Calculated properties

When Na2TlCl3 (space group Immm) is calculated with HSE06, the Debye temperature from elastic constants is 173.8 K. When ordered Sn0.5Ge1.5O3 (space group R3) (external pressure of 1.5 GPa) is calculated with SCAN0, the theoretical electronic band gap is 4.70 eV. We ran PET-MAD-S 1.6 (machine-learned potential) on Ta2NbSi (space group Ama2) and found that its bulk modulus B is 160 GPa. We ran CHGNet 0.3.0 (machine-learned potential) on ordered Ba0.5Sr0.5Ca2LaNi (space group I4/mmm) and found that its average volume per atom is 37.1 Å³ per atom. We ran HSE06 on Cs2NiO2 (space group I4/mmm) and found that its theoretical electronic band gap is 3.91 eV. When Ti2MoGa (space group P4/mmm) is calculated with PBEsol, the lowest zone-centre optic mode frequency (negative when imaginary) is 166.6 cm-1, the ρ_ab (phonon-limited, 300 K) is 21.00 μΩ·cm, the phonon contribution to the c-axis resistivity at 300 K is 35.84 μΩ·cm, the dimensionless electron–phonon coupling λ_el-ph is 0.409 and the average distance an electron travels between collisions at 300 K is 5.335 nm. We ran LDA on CsHS (space group P21/m) (remark: without LO-TO splitting) and found that its highest optical phonon frequency at Γ is 2624 cm-1. When Y3SbTe2 (space group P-3m1) is calculated with HSE06, the DOS near E_F (about ±0.2 eV) is 0.401 states/eV per atom.